Computed values

When the (010) surface of ZrTaW2C4 in P21/m (7.8 Å film) is calculated with HSE12s, the density of states within about 0.2 eV of the Fermi level is 0.308 states/eV per atom.
When the (100) surface of Y2Ni2Cu3 in C2/m (13.2 Å film) is calculated with HSE, the density of states within about 0.2 eV of the Fermi level is 0.354 states/eV per atom.
When CoCu4Al5 in C2/m is calculated with MS0, the density of states within about 0.2 eV of the Fermi level is 0.317 states/eV per atom.
We ran r²SCAN+rVV10+SOC on SrRhZn in P4/nmm and found that its density of states within about 0.2 eV of the Fermi level is 0.424 states/eV per atom.
We ran HSE on the (111) surface of Cr in Pm-3n (5.5 Å film) and found that its density of states within about 0.2 eV of the Fermi level is 0.519 states/eV per atom.
When a (100) film of Ta2Al3 (about 9 Å thick, with Ru for the outermost Al) is calculated with r²SCAN, the density of states within about 0.2 eV of the Fermi level is 0.607 states/eV per atom.
When Y3Ni2CuAl3 in P-62m is calculated with LDA, the density of states within about 0.2 eV of the Fermi level is 0.664 states/eV per atom.
We ran OFR2 on the (11-20) face of V2Ru in P-3m1 (8.4 Å film) and found that its density of states within about 0.2 eV of the Fermi level is 0.995 states/eV per atom.